1. 15R-silicon carbide, under 20 GPa pressure: TPSSh theoretical direct band gap 3.933 eV [observed: SiC (3C, F-43m) at ambient pressure: smallest direct gap 6.0 eV (298 K)]